[r2SCAN meta-GGA] Sc₂Ni₂Ga in Cmmm: reflectance (450 nm) = 49 %, reflectance (550 nm) = 53 %, reflectance (633 nm) = 57 %, reflectance (650 nm) = 58 %
[r2SCAN meta-GGA] BaSr2Y6O12 in P-6: formation energy = -3.6 eV per atom
[r²SCAN+U] Ag₂FeScO₄ in P3̄m1: electron density of states mass = 9.0 m_e, effective density of conduction states at 300 K = 6.8e+20 per cm³, distance to the next conduction band of its spin = 0.00 eV, hole mass = 2.6 m_e, hole density of states mass = 5.5 m_e, effective density of valence states at 300 K = 3.3e+20 per cm³
[r2SCAN meta-GGA] BaFeN₂ in C2/c: mean Bader charge (Ba) = 1.48 e, mean Bader charge (Fe) = 1.19 e, mean Bader charge (N) = -1.33 e
[r2SCAN meta-GGA] WRu₄Ga₃ in R3̄m: states at the Fermi level = 0.31 per eV per atom
[r²SCAN+rVV10] C₇H₉NO in P2₁/c: formation energy = -0.2 eV per atom
[r²SCAN+rVV10] Ag5SiTe6 in C2/m: permittivity at 633 nm (ε1) = -1.0, permittivity at 633 nm (ε2) = 8.4
[r²SCAN+U] Cu₅Cr₂O₂(PO₄)₄ in C2/m: electrons per atom (filled shells, Cu 3d) = 9.2, band centre from the valence band top (filled shells, Cu 3d) = -3.74 eV, electrons per atom (filled shells, Cr 3d) = 4.0, band centre from the valence band top (filled shells, Cr 3d) = -2.15 eV, electrons per atom (filled shells, P 3p) = 1.0, band centre from the valence band top (filled shells, P 3p) = -5.88 eV
[r2SCAN meta-GGA] LaTaN₃ in C2/m: r2SCAN gap without the coupling = 1.16 eV
[r2SCAN meta-GGA] LaNiC in P1̄: states at the Fermi level per eV per atom of its element (La 5d) = 0.73, states at the Fermi level per eV per atom of its element (La 4f) = 0.086, states at the Fermi level per eV per atom of its element (Ni 3d) = 0.41, states at the Fermi level per eV per atom of its element (C 2p) = 0.19
[HSE06 hybrid DFT] CaAgScTe₃ in C2/m: calculated band gap = 0.7 eV
[GW (G0W0@HSE06)] tin monotelluride in Pnma: calculated least direct gap = 1.06 eV, quasiparticle weight at valence top = 0.78, quasiparticle weight at conduction bottom = 0.79, calculated band gap with spin-orbit coupling = 0.56 eV, calculated least direct gap with spin-orbit coupling = 0.95 eV; vs observed: SnTe (NaCl type, Fm-3m): band gap = 0.18 eV (at L); SnTe (rock-salt, Fm-3m): band gap = 0.3 eV (0 K, direct)